m-HfO₂, indium–hydrogen complex (In_Hf–Hᵢ), charge state +1, total spin 1/2, approximate point group C1
functional: PBEsol on HSE06 geometries
net spin on all the H atoms: 0.00 electrons
net spin on all the Hf atoms: -0.03 electrons
net spin on all the In atoms: 0.00 electrons
net spin on all the O atoms: 1.02 electrons

monoclinic ZrO₂, yttrium–hydrogen complex (Y_Zr–Hᵢ), charge state -1, total spin 1/2, approximate point group C1
functional: HSE06
remark: this charge is never the stable one
net spin on all the H atoms: 0.01 electrons
net spin on all the O atoms: 0.30 electrons
net spin on all the Y atoms: 0.00 electrons
net spin on all the Zr atoms: 0.69 electrons

cubic Y2O3 in Ia-3, N on O's site next to interstitial H, charge -1, spin 1/2, about C1 symmetry
functional: PBEsol on HSE06 geometries
remark: this charge is never the stable one
net spin on all the H atoms: 0.00 electrons
net spin on all the N atoms: 0.01 electrons
net spin on all the O atoms: 0.39 electrons
net spin on all the Y atoms: 0.60 electrons

HfSiO4 in I41/amd, Ti on Hf's site next to interstitial H, charge 0, spin 1/2, about C1 symmetry
functional: DD-PBE0 on HSE06 geometries
net spin on all the H atoms: 0.01 electrons
net spin on all the Hf atoms: 0.00 electrons
net spin on all the O atoms: 0.07 electrons
net spin on all the Si atoms: 0.01 electrons
net spin on all the Ti atoms: 0.92 electrons